At the r2SCAN+rVV10 level, Sn_6 cluster on the clean TaC(100) surface (lowest flat-lying form) shows a d_min(Sn-Sn) in the cluster of 3.20 Å, a minimum distance to surface C atoms of 2.25 Å, a total Bader charge of the cluster of 0.96 e, a μ_spin(cluster), Hirshfeld of 0.0 μB and a binding energy of the cluster to the surface, relative to the free cluster in the same frozen geometry (positive if bound) of 12.49 eV. At the r2SCAN+rVV10 level, a supported 3-atom Sn cluster on adsorbate-free C54-TiSi2(001) (lowest heaped or upright form) (remark: the thin slab distorts; the surface is metastable, as it has a lower form) shows a d_min(Sn-Sn) in the cluster of 2.86 Å, a minimum distance to surface Si atoms of 2.82 Å, a total Bader charge of the cluster of -0.27 e, a μ_spin(cluster), Hirshfeld of 0.4 μB and a binding energy of the cluster to the surface, relative to the free cluster in the same frozen geometry (positive if bound) of 3.84 eV.